Calculated properties

crystal & space group & system & functional & remark & result \\
\hline
AuAg2Zn & I-4m2 & on the lattice of AuCu2Zn & r²SCAN & - & mean nearest-neighbor separation 2.673 Å; average Ag-site bond length (12 nearest neighbors) 2.675 Å \\
HfVS2Te2 & P-3m1 & on the lattice of HfSnS2Te2 & rVV10 & - & mean nearest-neighbor separation 2.714 Å; average V-site bond length (6 nearest neighbors) 2.521 Å \\
ordered In0.25Al0.75As & P3m1 & on the lattice of InAl3P4 & r²SCAN & - & mean nearest-neighbor separation 2.395 Å; average As-site bond length (4 nearest neighbors) 2.420 Å \\
Ba2ZnSbO6 & Fm-3m & on the lattice of Ba2MgSbO6 & r²SCAN & - & mean nearest-neighbor separation 2.184 Å; average Zn-site bond length (6 nearest neighbors) 2.106 Å \\
KBe2BO3F2 & R32 & -2.25% biaxial strain in the (10-10) plane, other dimensions held & r²SCAN & - & mean nearest-neighbor separation 1.576 Å; minimum first-shell distance around F 1.516 Å; longest center-to-vertex distance in the F coordination polyhedron 1.516 Å \\
ordered Ti0.75Zr0.25Ru & Pmmm & on the lattice of Ti3NbRu4 & r²SCAN & - & mean nearest-neighbor separation 2.632 Å; average Zr-site bond length (8 nearest neighbors) 2.711 Å \\
WZnAl2 & I-4m2 & +2% biaxial strain in the (001) plane, other dimensions held & r²SCAN & - & mean nearest-neighbor separation 2.671 Å; minimum first-shell distance around W 2.671 Å; longest center-to-vertex distance in the W coordination polyhedron 2.835 Å \\
LaSc4 & I4/mmm & +2.4% uniaxial strain along [001], other dimensions held & GGA-PBEsol & - & mean nearest-neighbor separation 3.259 Å; minimum first-shell distance around Sc 3.248 Å; longest center-to-vertex distance in the Sc coordination polyhedron 3.517 Å \\
TiRu2 & P-6m2 & on the lattice of MoRu2 & GGA-PBEsol & - & mean nearest-neighbor separation 2.634 Å; average Ti-site bond length (12 nearest neighbors) 2.721 Å \\
anti-NiAs-type NbN & - & +1.6% uniaxial strain along [0001], other dimensions held & r²SCAN & - & mean nearest-neighbor separation 2.225 Å; minimum first-shell distance around N 2.225 Å; longest center-to-vertex distance in the N coordination polyhedron 2.225 Å \\
Y3PdAg2 & P-3m1 & on the lattice of Y3PdZn2 & r²SCAN & - & mean nearest-neighbor separation 3.036 Å; average Ag-site bond length (14 nearest neighbors) 3.264 Å \\
LaAlPb & I41md & on the lattice of LaAlGe & GGA-PBEsol & - & mean nearest-neighbor separation 2.728 Å; average Pb-site bond length (3 nearest neighbors) 2.472 Å \\
Sc2CdGa & Fm-3m & on the lattice of Sc2ZnGa & r²SCAN & - & mean nearest-neighbor separation 2.884 Å; average Cd-site bond length (8 nearest neighbors) 2.884 Å \\
La4RuCu & Cmmm & on the lattice of La4RuIr & r²SCAN & - & mean nearest-neighbor separation 2.818 Å; average Cu-site bond length (6 nearest neighbors) 2.946 Å \\
Mg3Au2Ag & P4/mmm & on the lattice of Mg3Ir2Ag & r²SCAN & - & mean nearest-neighbor separation 2.726 Å; average Au-site bond length (14 nearest neighbors) 2.910 Å \\
cubic TiS2 & Fd-3m & +2.25% shear strain between [110] and [001] & GGA-PBEsol & - & mean nearest-neighbor separation 2.403 Å; minimum first-shell distance around Ti 2.399 Å; longest center-to-vertex distance in the Ti coordination polyhedron 2.412 Å \\
CaBi2SnO6 & R3 & +1% uniaxial strain along [11-20], other dimensions held & r²SCAN & - & mean nearest-neighbor separation 2.139 Å; minimum first-shell distance around Bi 2.224 Å; longest center-to-vertex distance in the Bi coordination polyhedron 2.658 Å \\
LaYCuZn & F-43m & on the lattice of LaYAgZn & GGA-PBEsol & - & mean nearest-neighbor separation 3.163 Å; average Cu-site bond length (8 nearest neighbors) 3.163 Å \\
YAl2Ga2N5 & R3m & on the lattice of ScAl2Ga2N5 & r²SCAN & - & mean nearest-neighbor separation 1.909 Å; average Y-site bond length (4 nearest neighbors) 2.144 Å \\
Cs3SeO4F & P-43m & on the lattice of Cs3TeO4F & HSE & - & mean nearest-neighbor separation 2.297 Å; average Se-site bond length (4 nearest neighbors) 1.646 Å \\
TaMoVCrC2 & P4mm & +2% uniaxial strain along [110], other dimensions held & r²SCAN & - & mean nearest-neighbor separation 2.021 Å; minimum first-shell distance around Ta 2.148 Å; longest center-to-vertex distance in the Ta coordination polyhedron 2.237 Å \\
ordered Ga0.5Al0.5P & Cm & on the lattice of GaAlAs2 & r²SCAN & - & mean nearest-neighbor separation 2.452 Å; average P-site bond length (4 nearest neighbors) 2.457 Å \\
Sr3ZnN2O & P4/mmm & - & r²SCAN & doubtful: two programs disagree under PBEsol & mean nearest-neighbor separation 2.215 Å; c 8.933 Å \\
gamma-InSe & - & +2.25% shear strain between [1-100] and [11-20] & HSE06+D3 & - & mean nearest-neighbor separation 2.634 Å; minimum first-shell distance around In 2.634 Å; longest center-to-vertex distance in the In coordination polyhedron 2.788 Å \\